VSiC2 (space group P3m1, #156) by PET-MAD-S 1.6 (machine-learned potential) → bulk elastic modulus 211 GPa
Nb4CN3 (space group P-3m1, #164), +0.5% uniaxial deformation along [0001] by SevenNet-0 (machine-learned potential) → strain-induced change in total energy 0.274 meV/atom, uniaxial stress (tension positive) 1.526 GPa